Calculated properties

formula  case  functional  remark  result
wurtzite-structure GaN with 50% of its cation sites occupied by In  fully relaxed, one Ga24In24N48 SQS, lowest unconstrained polarization switching pathway found for 48 f.u.  HSE06 on r2SCAN+rVV10 geometries  -  calculated band gap Eg (at the transition state) 1.67 eV
SiN:H (amorphous, H content 20 at.%, model Si44N62H26)  one Ne atom, most stable site in a single supercell, center 2.94 Å from the nearest unperturbed host atom, shortest guest–host distance d(Ne–H) = 2.94 Å  PBE0-D3(BJ) on r2SCAN+rVV10 geometries  not checked against measurements; the glass is a bond-switching model  solution energy (relative to the free gas, negative if bound) -0.10 eV
fcc Cu(111) / fluorite PtAl2(110) junction  lower crystal first, 14:3 ratio of surface cells, max. strain 2.4%, 4° between close-packed directions of adjacent crystals  GGA-PBEsol  the same calculation in r2SCAN missed its lab check; an idealized interface  work of adhesion between the lower Cu and the upper PtAl2 2.71 J m⁻²
B adatom layer on the (110) face of tungsten  supercell area of 1.14 nm²  r2SCAN+rVV10//rev-vdW-DF2  -  E_f per adsorbate at 0.9 nm⁻² (average, referenced to BH3(g) and H2(g)) -1.39 eV; E_f per adsorbate at 5.3 nm⁻² (average, referenced to BH3(g) and H2(g)) -1.67 eV; E_f per adsorbate at 7.9 nm⁻² (average, referenced to BH3(g) and H2(g)) -1.68 eV; E_f per adsorbate at 14.9 nm⁻² (average, referenced to BH3(g) and H2(g)) -1.54 eV; E_f per adsorbate at 16.7 nm⁻² (average, referenced to BH3(g) and H2(g)) -1.51 eV; E_f per adsorbate at 23.7 nm⁻² (average, referenced to BH3(g) and H2(g)) -1.48 eV
polar orthorhombic (Pca21) Hf0.5Zr0.5O2  (101) film at -3% biaxial strain, one quasi-random Hf16Zr16O64 cell, single domain, axis 1 the long one and 3 along the polarization as counted from fluorite  r2SCAN+rVV10  not checked against measurements  e33 -2.06 C/m²; e31 -1.49 C/m²; e32 -2.31 C/m²; e15 -0.25 C/m²; e24 0.66 C/m²
Sn adsorbed on free-standing single-layer SnO  -  dielectric-dependent range-separated hybrid r2SCAN  such values missed their lab check  (0/+) level relative to the valence band maximum 2.67 eV; (0/+) level's depth below the conduction band minimum 2.95 eV; (+1/0) transition level referenced to vacuum -4.38 eV; (−/0) level relative to the valence band maximum 3.72 eV; (−/0) level's depth below the conduction band minimum 1.90 eV; (0/-1) transition level referenced to vacuum -3.34 eV
gas-phase reaction GaMe2(NHMe) → GaHMe2 + HN=CH2  -  ωB97M(2)//PBE0-D3(BJ)  not checked against measurements  ΔH‡_298K for a single step 166.1 kJ/mol
amorphous mixed oxide of indium, gallium and zinc in the atomic proportions 1:2:1  O atom (bonded to 2 In, 1 Ga and 1 Zn; 3.86 Å from the defect) at an O vacancy (charge +2; the missing O was bonded to 1 In and 2 Ga; nearest metals Ga at 2.0 Å, In at 2.4 Å, Ga at 2.6 Å, Zn at 2.6 Å and In at 3.2 Å)  r²SCAN  such values missed their lab check; a learned potential made the glass; includes a lasting rearrangement of the glass  C_Q(¹⁷O) -1.65 MHz; quadrupole asymmetry parameter η 0.82